First-principles data

At the DFT (r2SCAN) level, MgAc2O4 (Cmce, no. 64) shows a magnetic moment of 0.0 μB per atom.

At the DFT (PBE) level, BaAl2 (P4/nmm) shows a magnetic moment of 0.0 μB per atom.

According to DFT (r2SCAN), RbNaAl2GeSi (P4/nmm) has a magnetic moment of 0.0 μB per atom.

At the DFT (r2SCAN) level, Mo2AcCsO8 (I4/m, no. 87) shows a magnetic moment of 0.0 μB per atom.

According to HSE06+D3, AlInI4 (I-42m, no. 121) has a magnetic moment of 0.0 μB per atom.

According to DFT (r2SCAN), LaPt2Sn2 (P4/nmm) has a magnetic moment of 0.0 μB per atom.

At the DFT (r2SCAN) level, AlZrPd2 (P63/mmc, no. 194) shows a magnetic moment of 0.0 μB per atom.

At the r2SCAN+rVV10 level, Bi2Ca4Se (Cc, no. 9) shows a magnetic moment of 0.0 μB per atom.

According to DFT (r2SCAN), Hf5Ge3Si (Pnma, no. 62) has a magnetic moment of 0.0 μB per atom.

At the DFT (r2SCAN) level, Sr3H10B2F2 (P21/c, no. 14) shows a magnetic moment of 0.0 μB per atom.

At the DFT (r2SCAN) level, RuThSi (P4/nmm, no. 129) shows a magnetic moment of 0.0 μB per atom.

At the DFT (r2SCAN) level, HfMnN2 (P2/c, no. 13) shows a magnetic moment of 0.0 μB per atom.